Calculated properties

CsSrCrF6 in Imma / r2SCAN+U / field gradient Vzz (Cs): 6.07 ×10²¹ V/m² / field gradient's asymmetry (Cs): 0.49 / quadrupole coupling size (Cs): 0.504 MHz / highest NQR line (Cs): 0.105 MHz / field gradient Vzz (Sr): 8.80 ×10²¹ V/m² / field gradient's asymmetry (Sr): 0.80